{"compound": "amorphous In-Zn-O with In:Zn = 2:1", "system": "O atom (bonded to 4 In; 2.28 Å from the defect) at an O vacancy (charge +2; the missing O was bonded to 4 In; nearest metals In at 2.1 Å, In at 2.3 Å, In at 2.5 Å, In at 2.6 Å and In at 3.3 Å)", "method": "r2SCAN", "remark": "such values missed their lab check; a learned potential made the glass", "quadrupole coupling C_Q of ¹⁷O [MHz]": 2.83, "field-gradient asymmetry η": 0.24}
{"compound": "non-crystalline In–Ga–Zn oxide with [In]:[Ga]:[Zn] = 4:1:1", "system": "O atom (bonded to 4 In; 3.65 Å from the defect) at interstitial H (charge -1; as a hydroxyl; nearest metals Zn at 2.5 Å, In at 2.5 Å, In at 2.7 Å, In at 2.8 Å and In at 3.0 Å)", "method": "HSE06 on r²SCAN geometries", "remark": "such values missed their lab check; a learned potential made the glass; metals trap two of the electrons, and in HSE06 such forms are almost never as stable as charge +1; includes a lasting rearrangement of the glass; the sign means little, as η is near 1", "quadrupole coupling C_Q of ¹⁷O [MHz]": 1.11}